FePd2Te2 in Ibam, orthorhombic was studied in the learned potential PET-OMATPES, where its relative energy ΔE of the lowest-energy competitor found (crystal = 0, energies and relaxed geometries from the same ML force field) equals 3 meV/atom.
Within the learned potential PET-OMATPES, MnCo4P in P3m1, trigonal is found to have a relative energy ΔE of the lowest-energy competitor found (crystal = 0, energies and relaxed geometries from the same ML force field) of -21 meV/atom.